Simulation summary

Formula  Space group  System  Functional  Remark  Result
monoclinic tantalum tungsten sulfide TaW2S6  Cm, no. 8  -  r2SCAN+D3(BJ)  -  lattice constant a 12.29 Å; lattice constant b 3.228 Å; lattice constant c 9.612 Å; density 7.477 g/cm³; mean distance to the nearest neighbour 2.410 Å; β of the conventional cell 120.3 °
cubic intermetallic Au3Cu  Pm-3m, no. 221  Ta substitutional on Cu (TaCu), substituted fraction x = 1/8  r2SCAN  -  lattice constant a 4.028 Å; mean distance from the doped site to its 12 nearest neighbours 2.855 Å; change in volume per atom 1.202 %
rhombohedral intermetallic Fe4Co3Ni9  R-3m, no. 166  Mo substitutional on Fe (MoFe) (next to 3 Co and 9 Ni), 8.33% Mo substitution  PBEsol  -  lattice constant a 4.941 Å; lattice constant c 24.22 Å; mean distance from the doped site to its 12 nearest neighbours 2.494 Å; change in volume per atom 0.805 %
Sr2PdCuAs2  P-6m2  -  r2SCAN  -  lattice constant a 4.261 Å; lattice constant c 8.811 Å
cubic intermetallic TiIrCoAl  F-43m, no. 216  Mn substitutional on Ir (MnIr), substituted fraction x = 1/8  r2SCAN  doubtful  lattice constant a 5.967 Å; mean distance from the doped site to its 8 nearest neighbours 2.527 Å; change in volume per atom -1.236 %
monoclinic zinc gold fluoride ZnAu2F8  P21/c, no. 14  Cd substitutional on Zn (CdZn), substituted fraction x = 1/4  HSE06  -  lattice constant a 5.642 Å; lattice constant b 5.855 Å; lattice constant c 11.19 Å; mean distance from the doped site to its 6 nearest neighbours 2.245 Å; change in volume per atom 1.969 %
orthorhombic LiH2OCl  Pmma, no. 51  P substitutional on O (PO), substituted fraction x = 1/8  r2SCAN  -  lattice constant a 5.851 Å; lattice constant b 3.805 Å; lattice constant c 5.342 Å; mean distance from the doped site to its 2 nearest neighbours 1.406 Å; change in volume per atom 6.501 %
SnPtO4  P2/m  V substituting for Sn, 1 in 4  r2SCAN  -  lattice constant a 4.594 Å; lattice constant b 3.164 Å; lattice constant c 4.627 Å; mean distance from the doped site to its 6 nearest neighbours 1.956 Å; change in volume per atom -2.437 %